r2SCAN meta-GGA predicts that a tetragonal CaIr2GaSi(100) slab (space group P4/nmm, No. 129) (6.2 Å thick layer) has a density of states within about 0.2 eV of the Fermi level of 0.375 states/eV per atom.